## Ba₂SrV₂O₈ [R3̄m, no. 166]
WC results
remark: doubtful: it includes the strain energy of another functional's geometry
energy of formation: -2.9 eV per atom

## chalcopyrite CdGeP2 [I-42d], -1.5% uniaxial strain along [001], other dimensions held
DFT-r2SCAN results
remark: without LO-TO splitting
top optical phonon: 392 cm⁻¹